First-principles data

a-SiO2 with a surface OH coverage of 4.1 per nm², reaction O-H* + Ru(EtCp)2 → O-Ru(EtCp)* + EtCpH (Ru(EtCp)2 = bis(ethylcyclopentadienyl)ruthenium) at a full inhibitor layer of 1,3-diisopropylimidazol-2-ylidene (bound by IiPr + H* → C9H17N2*; 0.7 per nm²), A = 1.45 nm², P = 10 Pa | transition-state theory on rev-vdW-DF2//r2SCAN+rVV10 (remark: not checked against measurements; one patch of a glass that a learned potential made; the slab has a lower form; with estimated vibrations) | base-10 logarithm of the product desorption rate constant in s⁻¹ at 250 °C 2.2